Computed values

FePtPd [Imm2, orthorhombic], in the unit cell of FePtNi by GGA-PBE → density of states within about 0.2 eV of the Fermi level 0.739 states/eV per atom, mean Fermi velocity 4.050 10⁵ m/s, spin polarisation near the Fermi level -14.78 %, largest spin moment on one atom 2.904 μB
tungsten monophosphide [P63mc, hexagonal] by GGA-PBEsol → density of states within about 0.2 eV of the Fermi level 0.654 states/eV per atom, mean Fermi velocity 4.474 10⁵ m/s
MoHfO4 [Cmmm, orthorhombic], under an applied pressure of 8 GPa by LDA+U → density of states within about 0.2 eV of the Fermi level 0.223 states/eV per atom, spin polarisation near the Fermi level 100 %, largest spin moment on one atom 1.894 μB
NaAuAs [P63/mmc, hexagonal] by GGA-PBE → density of states within about 0.2 eV of the Fermi level 0.611 states/eV per atom
In4C3 [R-3m] by AM05 → density of states within about 0.2 eV of the Fermi level 0.049 states/eV per atom
CdPtAs2 [R3m, rhombohedral] by GGA-PBE → density of states within about 0.2 eV of the Fermi level 0.536 states/eV per atom, mean Fermi velocity 5.889 10⁵ m/s
Hf2MoCN2 [P3m1, trigonal] by GGA-PBEsol → density of states within about 0.2 eV of the Fermi level 0.350 states/eV per atom
Li2PdAl [F-43m, cubic] by r²SCAN → density of states within about 0.2 eV of the Fermi level 0.351 states/eV per atom, mean Fermi velocity 8.918 10⁵ m/s
Zr2InC MAX phase, uniaxial strain ∥ [0001]: -1% by r²SCAN → density of states within about 0.2 eV of the Fermi level 0.272 states/eV per atom
ZnPbSe2 [P4mm, tetragonal], in the unit cell of ZnPbS2 by WC → density of states within about 0.2 eV of the Fermi level 0.242 states/eV per atom, mean Fermi velocity 6.151 10⁵ m/s
CoNi3Ge2Si2 [P4mm, tetragonal] by GGA-PBE → density of states within about 0.2 eV of the Fermi level 0.221 states/eV per atom
TlBi [Pm-3m], at 1 GPa by GGA-PBEsol → density of states within about 0.2 eV of the Fermi level 0.547 states/eV per atom, mean Fermi velocity 11.70 10⁵ m/s
Mn3Co3Ni2N2 [P-4m2, tetragonal] by optB88-vdW → density of states within about 0.2 eV of the Fermi level 0.978 states/eV per atom, spin polarisation near the Fermi level -4.67 %, largest spin moment on one atom 2.496 μB
Sr2ZrRuO6 [I4/m, tetragonal] by r²SCAN → density of states within about 0.2 eV of the Fermi level 0.256 states/eV per atom, spin polarisation near the Fermi level -100 %, largest spin moment on one atom 1.459 μB
In2CTe [R3m, rhombohedral], (0001)-plane biaxial strain: +2% by PBEsol+D3(BJ) → density of states within about 0.2 eV of the Fermi level 0.017 states/eV per atom
In2BAs3 [P3m1, trigonal] by GGA-PBE → density of states within about 0.2 eV of the Fermi level 0.060 states/eV per atom
molybdenum monophosphide [P63/mmc, hexagonal] by LAK → density of states within about 0.2 eV of the Fermi level 0.421 states/eV per atom, mean Fermi velocity 5.991 10⁵ m/s
Li2LaAl [Fm-3m, cubic] by GGA-PBE → density of states within about 0.2 eV of the Fermi level 0.325 states/eV per atom, shear modulus (Hill average) 25.20 GPa, Young's modulus (Hill average) 62.62 GPa, elastic constant C11 72.09 GPa, elastic constant C12 24.68 GPa, elastic constant C44 26.25 GPa
Ta2WCN2 [Pm] by optB88-vdW → density of states within about 0.2 eV of the Fermi level 0.144 states/eV per atom
ScRh [Pm-3m, cubic], in the unit cell of YRh by DFT-LDA → density of states within about 0.2 eV of the Fermi level 0.497 states/eV per atom, shear modulus (Hill average) 31.89 GPa, Young's modulus (Hill average) 82.56 GPa, elastic constant C11 118.2 GPa, elastic constant C12 41.28 GPa, elastic constant C44 28.14 GPa
LaCuAl3 [I4mm] by DFT-LDA → density of states within about 0.2 eV of the Fermi level 0.291 states/eV per atom
PtPd3Ni2Si3 [Amm2, orthorhombic] by LAK → density of states within about 0.2 eV of the Fermi level 0.202 states/eV per atom
Cu6Ir3Pt [P-6m2, hexagonal], (0001)-plane biaxial strain: +2.4% by r²SCAN+SOC → density of states within about 0.2 eV of the Fermi level 0.881 states/eV per atom
GaCI [P-3m1, trigonal] by rev-vdW-DF2 → density of states within about 0.2 eV of the Fermi level 0.311 states/eV per atom
Li4MoO4 [I4/m, tetragonal] by DFT-LDA → density of states within about 0.2 eV of the Fermi level 0.340 states/eV per atom, spin polarisation near the Fermi level 43.37 %
SnSi2 [Fm-3m], at 3 GPa by PW91 → density of states within about 0.2 eV of the Fermi level 0.558 states/eV per atom, mean Fermi velocity 11.45 10⁵ m/s
chromium mononitride [P-6m2, hexagonal], (11-20)-plane biaxial strain: -2.4% by GGA-PBE → density of states within about 0.2 eV of the Fermi level 0.713 states/eV per atom, mean Fermi velocity 3.331 10⁵ m/s, energy relative to the unstrained cell 27.61 meV/atom, mean in-plane stress, positive in tension -22.76 GPa
B2 silver monofluoride by DFT-LDA (remark: doubtful) → density of states within about 0.2 eV of the Fermi level 0.148 states/eV per atom
FeCoNi [P3m1, trigonal] by GGA-PBE → density of states within about 0.2 eV of the Fermi level 1.191 states/eV per atom, mean Fermi velocity 2.482 10⁵ m/s, spin polarisation near the Fermi level -70.57 %, largest spin moment on one atom 2.485 μB
InBP2 [P3m1], +3% uniaxial strain along [0001] by r²SCAN → density of states within about 0.2 eV of the Fermi level 0.097 states/eV per atom, energy relative to the unstrained cell 12.33 meV/atom, uniaxial stress, positive in tension 6.975 GPa
Sn3Sb [Pmmm, orthorhombic] by AM05 → density of states within about 0.2 eV of the Fermi level 0.542 states/eV per atom
TiPdSi2 [Pmn21], -4.5% biaxial strain in the (001) plane by TPSS → density of states within about 0.2 eV of the Fermi level 0.435 states/eV per atom